First-principles data

Within revPBE, a freestanding sheet of Mg2SnSe6S (remark: doubtful) is found to have an EA of 4.4 eV.
Within PBEsol, Zn2HfSiO6 (R3) is found to have a hole conductivity effective mass (directional harmonic mean) of 2.901 m_0.
Experiment gives GaP (F-43m) a shear modulus of 56.5 GPa and a Young's modulus of 140 GPa. Within PW91, wurtzite gallium phosphide (P6_3mc) is found to have a polycrystalline shear modulus in the Voigt-Reuss-Hill approximation of 49.76 GPa, an E_VRH of 122.2 GPa, a C11 of 143.3 GPa, a C12 of 43.32 GPa and a C13 of 31.33 GPa.
Within LDA, GeSi11 (Pmm2) (uniaxially strained by +2% along [010]) is found to have an E(ε) − E(0) of 3.848 meV/atom and a uniaxial stress (tension positive) of 3.066 GPa.
Within PBE, TiVRe (Imma) is found to have a DOS within ~0.2 eV of EF of 0.497 states/eV per atom.
Sr3ZnFe2O6 (P4/mmm) was studied in r²SCAN+rVV10, where its magnetic moment equals 0.6 μ_B/atom.
Within SevenNet-l3i5 (machine-learned potential), a freestanding sheet of InGaS2 is found to have an in-plane ⟨Y2D⟩ of 41.33 N/m.
Within PBEsol, InGaN2 (P3m1) is found to have an a-axis length of 3.354 angstrom, a lattice parameter c of 5.500 angstrom, a mass density of 6.587 g/cm³, a mean NN distance of 1.993 angstrom, a shortest N–X distance (X in the first shell) of 1.923 angstrom and a longest N bond length in the first coordination shell of 2.171 angstrom.
Within PBEsol, AuFeOTe (Cmme) (remark: doubtful: it includes the strain energy of another functional's geometry) is found to have a heat of formation of -0.3 eV per atom.
Within rev-vdW-DF2, CdSiAsBr (P3m1) (lattice fixed to that of CdSiAsCl) (remark: doubtful: the average over energy may be far from the value at the Fermi level itself, and can even change the other way) is found to have a DOS within ~0.2 eV of EF of 0.204 states/eV per atom.
Within r2SCAN, wurtz-stannite Li2CdSnS4 (-1.5% isotropic strain within the (010) plane) is found to have a me* of 0.30 m_0.
Within PBEsol, C3Si2 (R3m) is found to have a computed minimum direct band gap of 1.680 eV.
Within PBEsol, Be3Sn (P-6m2) is found to have an atomic volume of 14 A^3/atom.
Sn5CdO6 (Pmm2) (+0.5% isotropic strain within the (001) plane) was studied in LDA (remark: doubtful), where its DOS within ~0.4 eV of EF equals 0.129 states/eV per atom.
spinel CdY2S4 was studied in optB88-vdW, where its computed minimum direct band gap equals 1.111 eV.
Within AM05, ZrMn2 (Fd-3m) (on the lattice of ZrV2) is found to have a DOS within ~0.2 eV of EF of 1.208 states/eV per atom, a near-EF spin polarization of 54.04 % and a largest atomic spin magnetic moment of 1.387 μB.
EuMnO2 (R-3m) was studied in PBE (remark: not the ground state), where its a-axis length equals 3.422 angstrom, its lattice parameter c equals 16.06 angstrom, its mass density equals 7.309 g/cm³, its mean NN distance equals 2.351 angstrom, its shortest O–X distance (X in the first shell) equals 2.313 angstrom and its longest O bond length in the first coordination shell equals 2.464 angstrom.
Within PBE+D3(BJ), TlSbO2 (P4mm) (-2.25% isotropic strain within the (001) plane) is found to have an εzz (z normal to the (001) plane) of 2.755 %.
Within PBEsol, CoCuAl2 (P4/mmm) is found to have a DOS within ~0.2 eV of EF of 0.484 states/eV per atom, an average vF of 4.419 10⁵ m/s, a Drude plasma frequency for light polarized along c of 6.051 eV, a direction-averaged ρλ of 10.70 10⁻¹⁶ Ω m², a basal-plane resistivity scaling figure of merit (ρ0λ) of 13.34 10⁻¹⁶ Ω m² and an out-of-plane (c-axis) ρλ product of 7.661 10⁻¹⁶ Ω m².
In8GeSiO16 (P-1) (at a pressure of 6 GPa) was studied in TPSS, where its computed bandgap equals 1.4 eV.
AlB5N6 (Cm) was studied in LAK, where its computed minimum direct band gap equals 3.540 eV.
Hf3ZrN2 (Amm2) was studied in SCAN (remark: doubtful: it includes the strain energy of another functional's geometry), where its heat of formation equals -1.4 eV per atom.
barium aluminum tantalate (Fm-3m) was studied in PBE, where its Debye temperature (elastic) equals 499.4 K.
Within MACE-MPA-0 (machine-learned potential), WSiC2 (P63mc) (-4.5% uniaxial strain along [0001]) is found to have an E(ε) − E(0) of 10.59 meV/atom and a uniaxial stress (tension positive) of -6.053 GPa.